Computed values

According to r2SCAN+rVV10, a film of cubic SrF₂ (110) on orthorhombic LaInO₃ (100) has a work of interfacial separation of 0.963 J m⁻², a shortest nearest-neighbor distance across the interface of 2.43 angstrom and a dipole-induced potential shift at the interface of -0.672 eV.
According to r2SCAN+rVV10 with HSE06 band edges, cubic Pt (100)/tetragonal BiOCl (001) (remark: this method failed a lab check: a barrier's change between two metals on one substrate) has a ΦBn of -0.0853 eV and a ΦBp of 3.45 eV.
According to DFT (r2SCAN), Be₂Ga₅Si₂BAs₁₀ (I-4) has a formation energy from the elements of -0.31 eV atom⁻¹.
According to r2SCAN+rVV10, a film of cubic BaO (100) on orthorhombic CsO (011), lattice match 2 has a work of interfacial separation of 0.217 J m⁻², a shortest nearest-neighbor distance across the interface of 3.42 angstrom and a dipole-induced potential shift at the interface of 0.500 eV.
At the r2SCAN+rVV10 with HSE06 band edges level, Fm-3m RbF(100) on Fm-3m PbSe(100) shows a valence-band edge of RbF above that of PbSe of -4.07 eV and a conduction-band edge of RbF above that of PbSe of 3.36 eV.
At the DFT (r2SCAN) level, CsZr₂N₃ (I4/mmm) shows a mean atomic volume of 16.5 A^3/atom.
At the r2SCAN+rVV10 level, Fm-3m LaH2(110) on Fm-3m MgO(100), fit 2 shows a shortest nearest-neighbor distance across the interface of 2.16 angstrom and a dipole-induced potential shift at the interface of 0.0529 eV.
At the DFT (r2SCAN) level, Ca₄Pd₃Pt (P4/mmm) shows a mass density of 6.57 g cm⁻³, an E_compound − E_competing phases of 22 meV/atom, an E_coh per atom of 4.02 eV atom⁻¹ and a DOS at the Fermi level of 0.29 per eV per atom.
According to r2SCAN+rVV10, a film of cubic Au (111) on cubic Na₂Se (111) has a shortest nearest-neighbor distance across the interface of 2.79 angstrom and a dipole-induced potential shift at the interface of 2.01 eV.
According to r2SCAN+rVV10, F-43m BeTe(110) on F-43m GaN(110) has a work of interfacial separation of 1.13 J m⁻², a shortest nearest-neighbor distance across the interface of 1.57 angstrom and a dipole-induced potential shift at the interface of 0.345 eV.
At the r2SCAN+rVV10 level, a film of cubic CdS (110) on rhombohedral TlBiS₂ (10-14), lattice match 2 shows a work of interfacial separation of 0.635 J m⁻², a shortest nearest-neighbor distance across the interface of 2.59 angstrom and a dipole-induced potential shift at the interface of 1.09 eV.
According to r2SCAN+rVV10 with HSE06 band edges, a vertical PtO₂/MoSi₂N₄ heterostructure of monolayers (remark: this method failed a lab check: barrier for holes) has a valence-band edge of MoSi₂N₄ above that of PtO₂ of 2.25 eV.
According to r2SCAN+rVV10 with HSE06 band edges, Fm-3m AgBr(100) on P4/nmm BiOI(001) has a valence-band edge of AgBr above that of BiOI of 1.43 eV and a conduction-band edge of AgBr above that of BiOI of 1.36 eV.
At the r2SCAN+rVV10 level, a film of cubic Ir (111) on cubic CdO (100), lattice match 2 shows a shortest nearest-neighbor distance across the interface of 2.24 angstrom and a dipole-induced potential shift at the interface of 1.57 eV.
At the r2SCAN+rVV10 level, Fm-3m NaI(100) on I-42d AgGaTe2(110), fit 2 shows a work of interfacial separation of 0.210 J m⁻², a shortest nearest-neighbor distance across the interface of 2.83 angstrom and a dipole-induced potential shift at the interface of -0.423 eV.
According to r2SCAN+rVV10 with HSE06 band edges, cubic CaF₂ (111) on top of cubic AlAs (111)B, lattice match 3 has a valence-band edge of CaF₂ above that of AlAs of -6.22 eV and a conduction-band edge of CaF₂ above that of AlAs of 1.29 eV.